DFT results

HISS run on tetragonal NbAg (P4/nmm) (remark: doubtful) finished: avg. Fermi velocity vF = 5.462 10⁵ m/s
PBEsol run on PtAg3 (Pm-3m), at 4 GPa finished: avg. Fermi velocity vF = 8.099 10⁵ m/s
r2SCAN+rVV10 run on tetragonal TaNi2Al (P4/mmm) (remark: doubtful) finished: avg. Fermi velocity vF = 4.419 10⁵ m/s
MS-B86bl run on rhombohedral BaLa2Ru (R3m) (remark: doubtful) finished: avg. Fermi velocity vF = 2.675 10⁵ m/s
OFR2 run on L12 TiPd3, +1.5% isotropic strain within the (111) plane finished: avg. Fermi velocity vF = 2.170 10⁵ m/s, strain energy per atom = 7.661 meV/atom, average in-plane stress (tensile positive) = 5.621 GPa
HSE06 run on tetragonal TaZn2Al (P4/mmm) (remark: doubtful) finished: avg. Fermi velocity vF = 9.069 10⁵ m/s
r2SCAN run on tetragonal YZr2Al (P4/mmm) (remark: doubtful) finished: avg. Fermi velocity vF = 2.451 10⁵ m/s
r2SCAN run on tetragonal ordered PdIn0.5Al0.5 (P4/mmm) (remark: doubtful) finished: avg. Fermi velocity vF = 8.591 10⁵ m/s
r2SCAN run on MgY2Cu (P4mm), on the lattice of MgY2Ag (remark: doubtful: the cells may be in different spin or electronic states, so their differences needn't come from the stated change) finished: avg. Fermi velocity vF = 4.349 10⁵ m/s, Drude ħω_p (ab-plane component) = 3.720 eV
PBEsol run on tetragonal Ta2NbIn (P4/mmm), lattice parameters set to Zr2NbIn values (remark: doubtful) finished: avg. Fermi velocity vF = 3.369 10⁵ m/s, ħω_p,c = 2.466 eV, ρ0 × λ (∥ c) = 34.08 10⁻¹⁶ Ω m²
r2SCAN run on LaPt2Sn (R-3m) (remark: doubtful) finished: avg. Fermi velocity vF = 6.729 10⁵ m/s
HISS run on tetragonal ScLa2Y (I-4m2) finished: avg. Fermi velocity vF = 2.594 10⁵ m/s
WC run on tetragonal ordered Ba0.75Ca0.25 (P4/mmm), lattice parameters set to Ba3Sr values finished: avg. Fermi velocity vF = 2.836 10⁵ m/s
LDA run on tetragonal HfTiMoNi (P4mm) (remark: doubtful) finished: avg. Fermi velocity vF = 3.106 10⁵ m/s
vdW-DF2 run on LaNi2Ga (R-3m), on the lattice of LaNi2Si finished: avg. Fermi velocity vF = 4.194 10⁵ m/s
HSE06 run on tetragonal Sr2AgZn (P4/mmm) (remark: doubtful) finished: avg. Fermi velocity vF = 5.399 10⁵ m/s